Simulation summary

the ThUSi (001) surface (P4/nmm) was studied in r²SCAN, where its E$_{vac}$ − E$_F$ equals 2.64 eV.